{"formula": "TS1 structure on the aqueous-phase pathway for Si–O scission of Si(OH)3-OSi(OH)3 (a molecular model of SiO2) by the OH⁻ anion", "case": "6 further explicit waters, etchant at 1 mol/L, associative path; at this point: Si-O forms", "xc": "B3LYP-D4/C-PCM", "Si-O distance (bond to the leaving group) [Å]": 1.622, "magnitude of the imaginary frequency [cm-1]": 141, "Si-O distance (forming bond) [Å]": 2.227, "angle between the forming bond and the bond to the leaving group [degrees]": 86}
{"formula": "first intermediate in the aqueous cleavage of the Si-O bond of Si(OH)3-OGa(OH)2(H2O) (a cluster model of a silicate of Ga) by water (helped by H3PO4)", "case": "3 further explicit waters, etchant at 1 mol/L, associative path; at this point: adduct", "xc": "B3LYP-D4/C-PCM", "Si-O distance (bond to the leaving group) [Å]": 1.650}
{"formula": "third transition state in the aqueous cleavage of the Si-O bond of SiF3-OB(OH)2 (a cluster model of borosilicate glass) by water", "case": "3 further explicit waters, in pure water, associative path; at this point: H transfer", "xc": "B3LYP-D4/C-PCM", "Si-O distance (bond to the leaving group) [Å]": 1.873, "magnitude of the imaginary frequency [cm-1]": 571}
{"formula": "exchange reaction Si(OCH3)4(g) + Si2H6(g) → SiH(OCH3)3(g) + CH3OSiH2SiH3(g)", "xc": "ωB97X-D3(BJ)", "Si-O distance (reacting bond in the first reactant) [Å]": 1.63, "Si-O Mayer bond order (reacting bond in the first reactant)": 1.21, "Hirshfeld charge on the Si in the first reactant [e]": 0.55, "Si-H distance (reacting bond in the second reactant) [Å]": 1.49, "Si-H Mayer bond order (reacting bond in the second reactant)": 0.95, "Hirshfeld charge on the Si at the reaction site in the second reactant [e]": 0.2}
{"formula": "transition state of the gas-phase ligand exchange Pt(acac)2 + Si2H6 → PtH(acac) + CH3C(O)CHC(CH3)OSiH2SiH3", "case": "singlet path, step 2 of 2; acac: acetylacetonate", "xc": "ωB97X-D3(BJ)", "Si-O distance (bond that the reaction forms) [Å]": 2.12, "Si-O Mayer bond order (bond that the reaction forms)": 0.43}
{"formula": "second transition state in the aqueous cleavage of the Si-O bond of Si(OH)F2-OSi(OH)3 (a cluster model of SiO2) by HF2⁻ with NH4⁺", "case": "3 further explicit waters, etchant at 1 mol/L, its parts already together, associative path; at this point: Si-F forms and H transfer", "xc": "B3LYP-D4/C-PCM", "Si-O distance (bond to the leaving group) [Å]": 1.693, "magnitude of the imaginary frequency [cm-1]": 112, "Si-F distance (forming bond) [Å]": 2.298, "angle between the forming bond and the bond to the leaving group [degrees]": 85}
{"formula": "fourth intermediate in the aqueous cleavage of the Si-O bond of SiF3-OSi(OH)3 (a cluster model of SiO2) by H2PO4⁻", "case": "3 further explicit waters, etchant at 1 mol/L, associative path; at this point: adduct", "xc": "B3LYP-D4/C-PCM", "Si-O distance (bond to the leaving group) [Å]": 1.930}
{"formula": "fourth transition state in the aqueous cleavage of the Si-O bond of Si(OH)2F-OSiH3 (a cluster model of SiO2) by acid hydrolysis with H3O⁺", "case": "4 further explicit waters, etchant at 1 mol/L, associative path; at this point: Si-O breaks", "xc": "B3LYP-D4/C-PCM", "Si-O distance (bond to the leaving group) [Å]": 2.295, "magnitude of the imaginary frequency [cm-1]": 128}
{"formula": "the gas-phase reaction Si(CH3)3(OCH3) + HOSiH2OSiH2OH → Si(CH3)3(OSiH2OSiH2OH) + CH3OH", "case": "second reactant: a molecular model of a pair of neighbouring silanols; surface modeled: silica", "xc": "ωB97X-D3(BJ)", "Si-O distance (new bond in the first product) [Å]": 1.66, "Si-O Mayer bond order (new bond in the first product)": 1.02, "H-O distance (new bond in the first product) [Å]": 0.96, "H-O Mayer bond order (new bond in the first product)": 0.93, "Hirshfeld charge on the Si at the reaction site in the first product [e]": 0.45, "H-O distance (new bond in the second product) [Å]": 0.96}
{"formula": "the second transition state in the aqueous cleavage of the Si-O bond of Si(OH)3-OH by NH2O⁻", "case": "3 further explicit waters, etchant at 1 mol/L, associative path; at this point: Si-O breaks", "xc": "B3LYP-D4/C-PCM", "Si-O distance (bond to the leaving group) [Å]": 2.431, "magnitude of the imaginary frequency [cm-1]": 158}
{"formula": "second transition state in the aqueous cleavage of the Si-O bond of Si(OH)3-OZr(OH)3 (a cluster model of a silicate of Zr) by HF2⁻", "case": "3 further explicit waters, etchant at 1 mol/L, associative path; at this point: H transfer", "xc": "B3LYP-D4/C-PCM", "Si-O distance (bond to the leaving group) [Å]": 1.674, "magnitude of the imaginary frequency [cm-1]": 247}
{"formula": "third transition state in the aqueous cleavage of the Si-O bond of SiF3-OSi(OH)3 (a cluster model of SiO2) by HF with acetic acid", "case": "3 further explicit waters, etchant at 1 mol/L, its parts already together, associative path; at this point: H transfer", "xc": "B3LYP-D4/C-PCM", "Si-O distance (bond to the leaving group) [Å]": 1.854, "magnitude of the imaginary frequency [cm-1]": 324}
{"formula": "the first intermediate in the aqueous cleavage of the Si-O bond of Si(OSi(OH)3)(OH)2-OSi(OH)3 (a cluster model of SiO2) by water", "case": "3 further explicit waters, in pure water, associative path; at this point: adduct", "xc": "B3LYP-D4/C-PCM", "Si-O distance (bond to the leaving group) [Å]": 1.677}
{"formula": "second intermediate in the aqueous cleavage of the Si-O bond of Si(OSiH3)3-OH (a cluster model of SiO2) by two HF", "case": "3 further explicit waters, etchant at 1 mol/L, its parts already together, associative path; at this point: adduct", "xc": "B3LYP-D4/C-PCM", "Si-O distance (bond to the leaving group) [Å]": 1.863, "Si-F distance (new bond) [Å]": 1.724, "angle between the new bond and the bond to the leaving group [degrees]": 178}
{"formula": "second activated complex formed as water breaks the Si–O bond of Si(OSiH3)F2-OSiH3 (a cluster mimicking SiO2) with the help of NH3 in an aqueous medium", "case": "3 further explicit waters, etchant at 1 mol/L, associative path; at this point: Si-O breaks", "xc": "B3LYP-D4/C-PCM", "Si-O distance (bond to the leaving group) [Å]": 2.405, "magnitude of the imaginary frequency [cm-1]": 84}
{"formula": "Si(OSiH3)2F-OSiH3(aq)", "case": "bond at the dash intact, prior to any attack", "xc": "B3LYP-D4/C-PCM", "Si-O distance (bond to the leaving group) [Å]": 1.605}
{"formula": "fourth transition state in the aqueous cleavage of the Si-O bond of SiF3-OGe(OH)3 (a cluster model of SiGe's oxide) by water", "case": "3 further explicit waters, in pure water, associative path; at this point: Si-O breaks", "xc": "B3LYP-D4/C-PCM", "Si-O distance (bond to the leaving group) [Å]": 2.190, "magnitude of the imaginary frequency [cm-1]": 116}
{"formula": "first transition state in the aqueous cleavage of the Si-O bond of Si(CH3)(OH)2-OSiH3 (a cluster model of a low-k organosilicate) by OH⁻", "case": "3 further explicit waters, etchant at 1 mol/L, associative path; at this point: Si-O forms", "xc": "B3LYP-D4/C-PCM", "Si-O distance (bond to the leaving group) [Å]": 1.698, "magnitude of the imaginary frequency [cm-1]": 172, "Si-O distance (forming bond) [Å]": 2.329, "angle between the forming bond and the bond to the leaving group [degrees]": 174}
{"formula": "first transition state in the aqueous cleavage of the Si-O bond of Si(OH)F2-OSiH3 (a cluster model of SiO2) by water (helped by ethylenediamine)", "case": "3 further explicit waters, etchant at 1 mol/L, associative path; at this point: Si-O forms and H transfer", "xc": "B3LYP-D4/C-PCM", "Si-O distance (bond to the leaving group) [Å]": 1.659, "magnitude of the imaginary frequency [cm-1]": 387, "Si-O distance (forming bond) [Å]": 1.987, "angle between the forming bond and the bond to the leaving group [degrees]": 86}
{"formula": "gas-phase reaction SiCl3(CH2CH2CH3) + SiH3OH → SiCl2(OSiH3)(CH2CH2CH3) + HCl", "case": "second reactant: a molecular model of a lone silanol, in its smallest model; surface modeled: silica", "xc": "ωB97X-D3(BJ)", "Si-O distance (new bond in the first product) [Å]": 1.62, "Si-O Mayer bond order (new bond in the first product)": 1.22, "Hirshfeld charge on the Si at the reaction site in the first product [e]": 0.43, "H-Cl distance (new bond in the second product) [Å]": 1.28, "H-Cl Mayer bond order (new bond in the second product)": 0.99}
{"formula": "third intermediate in the aqueous cleavage of the Si-O bond of Si(OH)2F-OSiH3 (a cluster model of SiO2) by acid hydrolysis with H3O⁺", "case": "4 further explicit waters, etchant at 1 mol/L, associative path; at this point: adduct", "xc": "B3LYP-D4/C-PCM", "Si-O distance (bond to the leaving group) [Å]": 1.905}
{"formula": "third transition state in the aqueous cleavage of the Si-O bond of Si(OH)2F-OSi(OH)3 (a cluster model of SiO2) by water (helped by H2PO4⁻)", "case": "3 further explicit waters, etchant at 1 mol/L, associative path; at this point: H transfer", "xc": "B3LYP-D4/C-PCM", "Si-O distance (bond to the leaving group) [Å]": 1.867, "magnitude of the imaginary frequency [cm-1]": 657}
{"formula": "Si(OSiH3)(CH3)2-OSiH3(aq)", "case": "bond at the dash intact, prior to any attack", "xc": "B3LYP-D4/C-PCM", "Si-O distance (bond to the leaving group) [Å]": 1.654}
{"formula": "second transition state in the aqueous cleavage of the Si-O bond of Si(OH)2-O in the ring Si(OH)2O(Si(OH)2O)3 (a cluster model of SiO2) by water", "case": "3 further explicit waters, in pure water, associative path; at this point: H transfer", "xc": "B3LYP-D4/C-PCM", "Si-O distance (bond to the leaving group) [Å]": 1.734, "magnitude of the imaginary frequency [cm-1]": 309}